Calculated properties

Within PET-OMat-S+D3(BJ) (machine-learned potential), HgZn4S5 in I-4 is found to have a shear modulus (Hill average) of 29.12 GPa, a Young's modulus (Hill average) of 76.94 GPa, an elastic constant C11 of 102.9 GPa, an elastic constant C12 of 51.71 GPa, an elastic constant C13 of 60.33 GPa and an elastic constant C33 of 94.99 GPa. Within HSE06, Ca$_{2}$LaIr in Cmcm, #63 is found to have a volume of 32.1 Å³/atom. LuIn2BiTe4 in P2/m was studied in rev-vdW-DF2 (remark: doubtful: it includes the strain energy of another functional's geometry), where its energy of formation equals -0.57 eV/atom. Within PET-OMat-S (machine-learned potential), CsCl-type CoSi in Pm-3m, #221 is found to have a volume of 10.8 Å³/atom.